According to HSE06, Si8C7Ge (space group Pmm2) has a density of states within about 0.4 eV of the Fermi energy of 0.055 states/eV per atom.
At the LDA level, nickel-site cobalt (6-fold site) in AgAl3Ni2 (space group No. 156) (1 in 8) shows a density of states within about 0.4 eV of the Fermi energy of 0.539 states/eV per atom.
At the r2SCAN level, tellurium-site arsenic (next to 4 Ag and 2 Sb) in Ag3SbTe4 (space group No. 12) (1 in 12) shows a length of lattice vector a of 11.71 Å, a unit-cell edge length b of 8.414 Å, a c-axis lattice parameter of 4.303 Å, an average nearest-neighbor distance at the 6-coordinate dopant site of 2.855 Å and a per-atom volume change ΔV/V0 of -1.545 %.
According to LDA, a neutral fluorine interstitial in RbSbTe2 (space group No. 160) (28-atom cell) has a calculated widest band gap in the vicinity of the Fermi level of 0.604 eV and a calculated energy separation between the highest filled and lowest empty states of 0.000 eV.
At the HSE06 level, RhTa(100) (space group No. 51) (20.4 Å film) (remark: doubtful: it includes the strain energy of another functional's geometry) shows a surface energy σ of 2.4 J/m2.
According to PBEsol, AlAu2Zr(10-10) (space group No. 194) (11.5 Å film) has an electron work function of 4.1 eV.
According to r2SCAN+SOC, Pd2Sc2Sn(0001) (space group No. 166) (14.7 Å film) has a surface energy σ of 1.4 J/m2.
At the PET-MAD-S 1.6 (machine-learned potential) level, ordered Ga0.2Al0.8Sb (space group No. 119) shows a modulus of rigidity (Hill average) of 26.56 GPa, a VRH-averaged elastic modulus E of 67.79 GPa, an elastic constant C11 of 91.57 GPa, an elastic constant C12 of 21.14 GPa, an elastic constant C13 of 38.82 GPa and an elastic constant C33 of 74.04 GPa.
At the r2SCAN level, TiIrCoAl (space group P4mm) shows a ΔHf of -0.7 eV/atom.
According to PBEsol+DMFT, Ti5SeS3 (space group Cm) has a largest long-lived d-shell local moment in the paramagnetic state of 0.225 Bohr magnetons, a largest instantaneous d-shell moment m_inst of 1.636 Bohr magnetons and a quasiparticle mass renormalisation of 1.251.
At the PET-OMat-S (machine-learned potential) level, Nb substituting for Zr (site 3 of 3) in HfZr5In6 (space group Immm) (1 in 15) shows a ΔE_sub of 0.7 eV.
At the PET-MAD-S 1.6 (machine-learned potential) level, Na2ZnSiSe4 (space group I-4) shows a lowest optical phonon frequency at Γ (imaginary shown as negative) of 54.72 1/cm.
At the HSE06 level, a neutral missing antimony atom (site 2 of 6) in ordered In0.5Ga0.5Sb (space group No. 6) (24-atom cell, from the pure elements) shows an E_form of 2.4 eV.
Experimentally, Bi2Fe4O9 (Pbam) has an optical gap of 2.13 eV (mullite-type, powder, direct transition, calcined above 873 K, diffuse reflectance). At the r2SCAN level, Bi2Fe4O9 (space group Pbam) (remark: not the ground state) shows a calculated widest band gap in the vicinity of the Fermi level of 0.875 eV and a calculated energy separation between the highest filled and lowest empty states of 0.875 eV.
At the MS-B86bl level, the (101) surface of V5Mo4Rh (space group P4/mmm) (11.9 Å film) shows an electron work function of 3.5 eV.
At the LDA level, a (110) surface slab of cadmium oxide (CdO) (about 11 Å thick, with Mg for the outermost Cd) shows an IP of 5.1 eV.
At the PET-OMat-S (machine-learned potential) level, Co2NiSi5Ta (space group No. 156) shows a lowest optical phonon frequency at Γ (imaginary shown as negative) of 95.06 1/cm.
At the HSE12s level, Mn2Cr3GaS8 (space group R-3m) shows a calculated widest band gap in the vicinity of the Fermi level of 1.775 eV, a calculated energy separation between the highest filled and lowest empty states of 1.775 eV and a maximum local spin moment of 4.475 Bohr magnetons.
At the rSCAN level, Al4CdGa2La (space group No. 123) (remark: doubtful: it includes the strain energy of another functional's geometry) shows a ΔHf of -0.2 eV/atom.
At the HSE06 level, CoPd(10-11) (space group No. 166) (9.1 Å film) (remark: doubtful: the cells may be in different spin or electronic states, so their differences needn't come from the stated change) shows a density of states within about 0.2 eV of the Fermi energy of 0.254 states/eV per atom, a spin polarization ratio near the Fermi energy of -10.70 % and a maximum local spin moment of 2.294 Bohr magnetons.
At the PBEsol level, a (001) surface slab of iron arsenide (FeAs) (about 9 Å thick, with Sb for the outermost As) shows a magnetic moment per atom of 0.7 μ_B/atom.
According to PBEsol, Cd2Th (space group No. 191) has a volume of 24 Å3/atom.
According to SevenNet-l3i5 (machine-learned potential), ilmenite-type zinc metastannate (space group No. 148) has a ΔHf of -1.5 eV/atom.
According to HSE03, a (110) surface slab of Au2MgMn (about 9 Å thick, with Al for the outermost Mg) has a density of states within about 0.2 eV of the Fermi energy of 0.298 states/eV per atom, a spin polarization ratio near the Fermi energy of -14.40 % and a maximum local spin moment of 4.603 Bohr magnetons.
According to MEAM (force field), MnFe5Co2 (space group Cmm2) has a modulus of rigidity (Hill average) of 74.90 GPa, a VRH-averaged elastic modulus E of 197.3 GPa, a VRH Poisson's ratio of 0.317, a longitudinal sound speed in the polycrystalline material of 5.885 km/s, a vt (polycrystal) of 3.045 km/s and a Debye temperature (elastic) of 448.1 K.
According to CHGNet 0.3.0 (machine-learned potential), MgNi3(10-10) (space group No. 194) (8.9 Å film) has a surface energy σ of 1.1 J/m2.
According to r2SCAN+rVV10, a neutral missing tellurium atom (site 2 of 9) in a sheet of Bi3InSb2Te9 (30-atom cell, from the pure elements) (remark: doubtful: it includes the strain energy of another functional's geometry) has an E_form of 1.7 eV.
According to BEEF-vdW, PdPt4V5 (space group No. 123) has a density of states within about 0.4 eV of the Fermi energy of 0.971 states/eV per atom.
At the SOGGA11 level, a neutral missing magnesium atom (site 2 of 3) in Ba2GaMg4Sn3 (space group No. 115) (30-atom cell) shows a density of states within about 0.4 eV of the Fermi energy of 0.460 states/eV per atom.
According to MACE-MPA-0 (machine-learned potential), a neutral missing gold atom in AuIr3Si4Y2 (space group No. 21) (40-atom cell, from the pure elements) has an E_form of 1.0 eV.
According to r2SCAN, antimony-site sulfur (site 1 of 2) in ordered AlP0.2Sb0.4As0.4 (space group No. 1) (1 in 6) has a length of lattice vector a of 4.078 Å, a unit-cell edge length b of 5.806 Å, a c-axis lattice parameter of 10.80 Å, an average nearest-neighbor distance at the 4-coordinate dopant site of 2.469 Å and a per-atom volume change ΔV/V0 of -2.648 %.
At the rMS-RPBEl level, a neutral missing scandium atom (site 1 of 3) in BiSb4Sc5 (space group No. 71) (30-atom cell, from the pure elements) (remark: doubtful: it includes the strain energy of another functional's geometry) shows an E_form of 3.5 eV.